* Zn2SrNa2S4 (space group C2/m): DFT-HSE06 calculated least direct gap 3.33 eV, calculated band gap with spin-orbit coupling 3.31 eV